Calculated properties

compound; system; method; remark; result
amorphous multicomponent oxide with In, Ga and Zn cations in a mole ratio of 3:2:1; "Ga atom (bonded to 4 O; 3.38 Å from the defect) at an O vacancy holding one H (charge +1; as H on metal; the missing O was bonded to 2 In and 1 Ga; nearest metals In at 1.9 Å, In at 2.1 Å, Ga at 2.7 Å, Ga at 3.1 Å and Ga at 3.4 Å)"; HSE06 on r²SCAN geometries; "such values missed their lab check; a learned potential made the glass; the sign means little, as η is near 1"; C_Q(⁷¹Ga) 20.4 MHz
amorphous gallium-zinc oxide (2:1 Ga:Zn); Ga atom (bonded to 5 O at 1.88 to 2.21 Å), defect-free, melt-quenched sample 4; r²SCAN with semicore states; "such values missed their lab check; a learned potential made the glass"; C_Q(⁷¹Ga) -13.3 MHz
amorphous multicomponent oxide with In, Ga and Zn cations in a mole ratio of 1:2:1; "Ga atom (bonded to 4 O; 3.68 Å from the defect) at an O vacancy holding one H (charge -1; as H on metal; the missing O was bonded to 1 In, 1 Ga and 1 Zn; nearest metals Zn at 1.7 Å, Ga at 1.9 Å, In at 2.6 Å, Ga at 3.0 Å and Ga at 3.4 Å)"; r2SCAN; "such values missed their lab check; a learned potential made the glass; it may ionize in a larger cell; metals trap two of the electrons, and in HSE06 such forms are almost never as stable as charge +1"; "C_Q(⁷¹Ga) 15.9 MHz; quadrupolar asymmetry parameter ηQ 0.26"
amorphous In-Ga-Zn oxide (In:Ga:Zn = 2:3:1); Ga atom (bonded to 4 O at 1.84 to 1.88 Å) (the lower in coupling of 2 such), defect-free, quenched sample 7; r²SCAN with semicore states; "such values missed their lab check; a learned potential made the glass"; C_Q(⁷¹Ga) -17.5 MHz
amorphous indium-gallium oxide (3:1 In:Ga); "Ga atom (bonded to 4 O; 3.99 Å from the defect) at an O vacancy (charge 0; the missing O was bonded to 2 In and 2 Ga; nearest metals Ga at 1.7 Å, In at 2.3 Å, Ga at 2.4 Å, In at 2.5 Å and Ga at 3.5 Å)"; LAK on r²SCAN geometries; "such values missed their lab check; a learned potential made the glass; the structure isn't a minimum in HSE06; it may ionize in a larger cell"; C_Q(⁷¹Ga) -10.4 MHz
amorphous indium-gallium oxide (1:2 In:Ga); "Ga atom (bonded to 5 O; 3.89 Å from the defect) at interstitial H (charge -1; as H on metal; nearest metals Ga at 1.5 Å, In at 2.7 Å, Ga at 2.8 Å, Ga at 3.5 Å and Ga at 3.6 Å)"; LAK on r²SCAN geometries; "such values missed their lab check; a learned potential made the glass; usually not the lowest form at this charge; includes a lasting rearrangement of the glass"; C_Q(⁷¹Ga) -24.7 MHz
amorphous multicomponent oxide with In, Ga and Zn cations in a mole ratio of 2:1:1; "Ga atom (bonded to 4 O; 3.75 Å from the defect) (the higher in coupling of 2 such) at an O vacancy holding one H (charge -1; as H on metal; the missing O was bonded to 2 In and 1 Ga; nearest metals In at 2.0 Å, In at 2.1 Å, Ga at 2.1 Å, Zn at 2.7 Å and Zn at 3.2 Å)"; LAK on r²SCAN geometries; "such values missed their lab check; a learned potential made the glass; it may ionize in a larger cell; metals trap two of the electrons, and in HSE06 such forms are almost never as stable as charge +1"; C_Q(⁷¹Ga) 22.7 MHz
amorphous gallium-zinc oxide (1:1 Ga:Zn); Ga atom (bonded to 4 O at 1.84 to 1.89 Å) (the lower in coupling of 2 such), defect-free, melt-quenched sample 4; r²SCAN with semicore states; "such values missed their lab check; a learned potential made the glass"; C_Q(⁷¹Ga) -11.4 MHz
amorphous indium-gallium oxide (1:1 In:Ga); "Ga atom (bonded to 4 O; 1.66 Å from the defect) at an O vacancy with one H 4.3 Å away (charge -1; as H on metal; the missing O was bonded to 1 In and 2 Ga; the metals nearest to the vacant site are Ga at 1.6 Å, Ga at 1.7 Å, In at 1.8 Å, Ga at 2.7 Å and Ga at 4.2 Å)"; LAK on r²SCAN geometries; "such values missed their lab check; a learned potential made the glass; metals trap two of the electrons, and in HSE06 such forms are almost never as stable as charge +1"; C_Q(⁷¹Ga) -14.1 MHz
amorphous multicomponent oxide with In, Ga and Zn cations in a mole ratio of 1:4:1; Ga atom (bonded to 4 O at 1.81 to 1.85 Å), defect-free, melt-quenched sample 6; LAK on r²SCAN geometries; "such values missed their lab check; a learned potential made the glass"; C_Q(⁷¹Ga) 20.4 MHz
amorphous Ga2O3; Ga atom (bonded to 4 O at 1.82 to 1.89 Å), defect-free, quenched sample 5; LAK on r²SCAN geometries; "such values missed their lab check; a learned potential made the glass"; C_Q(⁷¹Ga) 18.9 MHz
amorphous gallium-zinc oxide (5:1 Ga:Zn); "Ga atom (bonded to 4 O; 3.94 Å from the defect) at an O vacancy (charge +2; the missing O was bonded to 3 Ga; nearest metals Ga at 1.6 Å, Ga at 2.2 Å, Ga at 2.6 Å, Ga at 3.3 Å and Ga at 3.4 Å)"; HSE06 on r²SCAN geometries; "such values missed their lab check; a learned potential made the glass; includes a lasting rearrangement of the glass"; C_Q(⁷¹Ga) 12.3 MHz